RuNi2Se6 [Pca21, No. 29] | r²SCAN | density: 7.07 g/cm³ | energy above competing phases: 5 meV/atom | cohesive energy: 3.81 eV/atom | states at Fermi level: 0.02 per eV per atom
MgTlRb2F6 [Fm-3m, No. 225] | r2SCAN+U | largest atomic moment: 0.22 μB | magnetisation: 0.00 T | lead of parallel spins over the best other order: -26 meV per magnetic atom
Pd3MnTe4 [P-3m1, No. 164] | r²SCAN | density: 8.27 g/cm³ | energy above competing phases: 56 meV/atom | cohesive energy: 3.45 eV/atom | states at Fermi level: 0.53 per eV per atom
FeCsO2 [Pna21, No. 33] | r2SCAN+U+rVV10 | volume: 19 Å³/atom
ThTl2F6 [P-62m, No. 189] | HSE06 | net magnetic moment: 0.0 μB/atom
BiMg2K2Sb [P4mm, No. 99] | rev-vdW-DF2 | volume: 32 Å³/atom
Fe3Cd2Ag3S8 [Cc, No. 9] | r2SCAN+rVV10 | formation energy: -0.5 eV/atom
Co2CuS3 [C2221, No. 20] | r²SCAN | net magnetic moment: 0.0 μB/atom
Mn3Na4Si2O9 [P-62m, No. 189] | r2SCAN+U, by a search for non-collinear orders | net moment with spins free to turn: 0.00 μB per formula unit
MnBaF4 [Cmc21, No. 36] | GGA-PBE | formation energy: -3.1 eV/atom
Ni2LiNaO4 [C2/m, No. 12] | r2SCAN+U | density: 4.82 g/cm³ | energy above competing phases: 8 meV/atom
MgPd4P2 [Cmmm] | r2SCAN+rVV10 | volume: 15 Å³/atom
NaCu3I4 [P-43m] | r2SCAN+rVV10 | volume: 30 Å³/atom
EuZnSi [P63/mmc] | GGA-PBE | calculated band gap: 0.0 eV
NiTlCl3 [Pm-3m, No. 221] | r2SCAN+U | largest atomic moment: 1.65 μB | magnetisation: 0.00 T | lead of parallel spins over the best other order: -134 meV per magnetic atom
Ti2Ni3O8 [C2/m, No. 12] | r2SCAN+U | density: 4.64 g/cm³ | energy above competing phases: 157 meV/atom